With r2SCAN+rVV10, we obtain for Hf(OMe)4 adsorbed on dried amorphous SiO2, with strained, exposed Si and 1.4 free OH per nm² (coverage 0.69 per nm², reacted: split into HfC3H9O3 (on O and Si) and CH3O (on Si), 1 Hf-O bond opened) (remark: this method missed its lab check; one small patch, and a learned potential made the glass; counts from the monomer, though the vapour can be largely dimers; the surface is metastable, as it has a lower form; other products may be lower) a reactive chemisorption energy, gas-phase reference (negative = exothermic) of -5.58 eV.
Calculations on Si2H6 adsorbed on Si(100)-(2×1), with one F on each dimer atom (coverage 0.85 per nm², reacted: split into SiH4 (unbound) and SiH2F (with F from the surface, on Si), 1 Si-Si and 1 Si-H bonds opened and 1 Si-H bond formed) with RPBE-D3//r2SCAN+rVV10 (remark: not checked against measurements; other products may be lower) yield a reactive chemisorption energy, gas-phase reference (negative = exothermic) of -0.65 eV.